Computed values

1. an isolated pair of neutral Na and Zn atoms, lowest electronic state found, relative to the separate atoms: scalar-relativistic Hartree-Fock (remark: not checked against measurements) interaction energy at a separation of 2.8 Å 0.298 eV
2. isolated neutral Ne–Ba atom pair, lowest electronic state found, relative to the separated-atom limit: scalar-relativistic Hartree-Fock (remark: not checked against measurements; the basis may hold a barely bound electron too tightly) interaction energy at a separation of 0.35 Å 2806.9 eV
3. isolated neutral Tc–Pb atom pair, lowest electronic state found, relative to the separated-atom limit: scalar-relativistic r2SCAN (remark: not checked against measurements; r2SCAN's free Tc atom has a configuration that isn't the lowest in CCSD(T); lacks spin-orbit coupling, which matters here) interaction energy at a separation of 1.1 Å 192.0 eV, interaction energy at a separation of 1.2 Å 126.9 eV, interaction energy at a separation of 1.3 Å 84.38 eV, interaction energy at a separation of 1.4 Å 56.20 eV, interaction energy at a separation of 1.5 Å 37.44 eV, interaction energy at a separation of 1.6 Å 24.25 eV
4. isolated neutral He–Ti atom pair, lowest electronic state found, relative to the separated-atom limit: scalar-relativistic LDA (remark: not checked against measurements) interaction energy at a separation of 2 Å -0.055 eV, interaction energy at a separation of 2.2 Å -0.046 eV, interaction energy at a separation of 2.4 Å -0.030 eV
5. isolated neutral O–Zr atom pair, lowest electronic state found, relative to the separated-atom limit: scalar-relativistic CCSD(T) (remark: not checked against measurements; less sure, as one determinant describes the pair poorly) interaction energy at a separation of 0.7 Å 218.9 eV
6. isolated neutral Al–Ta atom pair, lowest electronic state found, relative to the separated-atom limit: scalar-relativistic PBE0 (remark: not checked against measurements; lacks spin-orbit coupling, which matters here) interaction energy at a separation of 0.9 Å 175.8 eV, interaction energy at a separation of 1 Å 114.7 eV, interaction energy at a separation of 1.1 Å 74.04 eV, interaction energy at a separation of 1.2 Å 48.04 eV, interaction energy at a separation of 1.3 Å 31.37 eV, interaction energy at a separation of 1.4 Å 20.57 eV
7. isolated neutral Ne–Cl atom pair, lowest electronic state found, relative to the separated-atom limit: scalar-relativistic ωB97M-V (remark: not checked against measurements) interaction energy at a separation of 2.6 Å 0.051 eV, interaction energy at a separation of 2.8 Å 0.011 eV
8. isolated neutral Te–Hg atom pair, lowest electronic state found, relative to the separated-atom limit: scalar-relativistic Hartree-Fock (remark: not checked against measurements) interaction energy at a separation of 1.5 Å 41.74 eV, interaction energy at a separation of 1.6 Å 27.65 eV, interaction energy at a separation of 1.8 Å 12.16 eV, interaction energy at a separation of 2 Å 5.315 eV, interaction energy at a separation of 2.2 Å 2.395 eV, interaction energy at a separation of 2.4 Å 0.996 eV
9. isolated neutral K–Hg atom pair, lowest electronic state found, relative to the separated-atom limit: scalar-relativistic Hartree-Fock (remark: not checked against measurements) interaction energy at a separation of 2.2 Å 3.809 eV, interaction energy at a separation of 2.4 Å 2.272 eV, interaction energy at a separation of 2.6 Å 1.364 eV, interaction energy at a separation of 2.8 Å 0.824 eV, interaction energy at a separation of 3 Å 0.501 eV, interaction energy at a separation of 3.25 Å 0.275 eV
10. isolated neutral Na–P atom pair, lowest electronic state found, relative to the separated-atom limit: scalar-relativistic PBE0 (remark: not checked against measurements) interaction energy at a separation of 0.35 Å 1089.0 eV, interaction energy at a separation of 0.4 Å 793.9 eV, interaction energy at a separation of 0.45 Å 604.0 eV, interaction energy at a separation of 0.5 Å 475.4 eV, interaction energy at a separation of 0.6 Å 278.2 eV, interaction energy at a separation of 0.7 Å 160.9 eV
11. isolated neutral Y–Tl atom pair, lowest electronic state found, relative to the separated-atom limit: scalar-relativistic LDA (remark: not checked against measurements) interaction energy at a separation of 0.8 Å 708.1 eV, interaction energy at a separation of 0.9 Å 434.0 eV, interaction energy at a separation of 1 Å 273.2 eV
12. isolated neutral Si–Ti atom pair, lowest electronic state found, relative to the separated-atom limit: scalar-relativistic CCSD(T) (remark: not checked against measurements) interaction energy at a separation of 1.1 Å 44.34 eV, interaction energy at a separation of 1.2 Å 27.96 eV, interaction energy at a separation of 1.3 Å 17.77 eV, interaction energy at a separation of 1.4 Å 11.24 eV, interaction energy at a separation of 1.5 Å 6.708 eV, interaction energy at a separation of 1.8 Å 0.205 eV